First-principles data

Crystal  Theory  Re-N distance to the leaving ligand in the reactant [Å]  Total Wiberg-Mayer bond order to the leaving ligand  Relaxed force constant of the bond that breaks [N/m]  Bader charge on the leaving ligand in the reactant [e]  Electronic dissociation energy to unrelaxed fragments [kJ/mol]
gas-phase reaction ReO3(NH2) → ReO3 + NH2  PBE0-D3(BJ)  1.905  0.93  448  -0.37  416
gas-phase reaction ReO3(NEt2) → ReO3 + NEt2  PBE0-D3(BJ)  1.889  0.94  470  -0.26  393